- Cu3PSe4 in Pmn2_1: SOGGA calculated gap between filled and empty levels 0.069 eV
- GaAl2BP4 in P3m1, (11-20) surface plane, film 5.5 angstroms in thickness: hybrid DFT (HSE06) electron affinity 4.56 eV
- VNi12Sb3 in P4/mmm, Al(Ni) (site 5 of 5), 8.33% Al doping: DFT (r2SCAN) lattice constant c 15.00 Å, mean distance from the doped site to its 12 nearest neighbours 2.659 Å, change in volume per atom 2.849 %
- Ta8Pt in I4/mmm: PET-OMat-S (machine-learned potential) (remark: without LO-TO splitting) highest zone-center phonon 170 cm-1
- Ni5AlSe2, neutral Ni(Al) in a sheet, 32-atom supercell: DFT (r2SCAN) work function 4.98 eV
- Ta2WTiC4, (100) slab, approximately 9 Å thick, with V on the outermost Ti sites: DFT (r2SCAN) work function 3.71 eV
- RhCoAl2 in Fm-3m: DFT (r2SCAN) lattice constant a 5.819 Å, density 7.275 g/cm³, mean distance to the nearest neighbour 2.520 Å, shortest distance between two atoms 2.520 Å
- In5Ga2As3Sb4 in Cm, neutral V(Ga) (next to 3 As and 1 Sb), 42-atom supercell, referenced to the pure elements: MACE-MPA-0 (machine-learned potential) formation energy 1.49 eV
- GaAl2Sb3 in Cc, (010) surface plane, film 19.5 angstroms in thickness: r2SCAN+D4 ionization potential 4.94 eV
- Np2O2IBr in Imma: SevenNet-l3i5 (machine-learned potential) (remark: doubtful: it includes the strain energy of another functional's geometry) formation energy -2.22 eV/atom
- MgLaSn in P4/nmm: r2SCAN-L density of states within about 0.2 eV of the Fermi level 0.905 states/eV per atom
- MgCd6ZnSe8 in P-42m, neutral V(Cd) (site 2 of 3), 32-atom supercell: DFT (LDA) net spin moment of the cell 0.001 μB, largest spin moment on one atom 0.000 μB
- YSc3Al2N6 in P2/m, neutral V(Al), 24-atom supercell, referenced to the pure elements: hybrid DFT (HSE06) (remark: doubtful: it includes the strain energy of another functional's geometry) formation energy 7.09 eV
- HfZr3Sb2As2 in P3m1, neutral Hf(Sb) (next to 3 Hf and 3 Zr), 32-atom supercell: r2SCAN+rVV10 density of states within about 0.4 eV of the Fermi level 0.488 states/eV per atom
- FeAlGe in P4/nmm, (001) surface plane, film 10.9 angstroms in thickness: AM05 work function 3.76 eV
- InAu2SnBi in C2/m: DFT (r2SCAN) density of states within about 0.2 eV of the Fermi level 0.395 states/eV per atom
- CaPtF6 in R-3, Lu(Ca), on 1 of 4 sublattice sites: hybrid DFT (HSE06) (remark: doubtful: it includes the strain energy of another functional's geometry) substitution energy -0.56 eV
- Zr2Ge, (100) film, about 8 Å thick, with Sb for the outermost Ge: GAM density of states within about 0.2 eV of the Fermi level 1.128 states/eV per atom
- Ni2C in I4/mcm: hybrid DFT (HSE06) (remark: doubtful) density of states within about 0.4 eV of the Fermi level 0.191 states/eV per atom
- Pb2CdSe3 in P-3m1, (10-10) surface plane, film 7.3 angstroms in thickness: HSE12 ionization potential 5.35 eV
- GaAl5 in P-3m1: PET-OMat-S (machine-learned potential) volume 16.8 Å³/atom
- Mg2AgF5 in Cmcm, neutral V(F) (site 1 of 3), 48-atom supercell: hybrid DFT (HSE06) calculated widest gap near the Fermi level 2.379 eV, calculated gap between filled and empty levels 1.140 eV, net spin moment of the cell 1 μB, largest spin moment on one atom 0.201 μB
- Ge2SSe in P21/c, sheet, 2 layers: r2SCAN+rVV10 cleavage energy 0.49 J/m2
- TaMnRuGa in F-43m: DFT (PBEsol) bulk modulus 242 GPa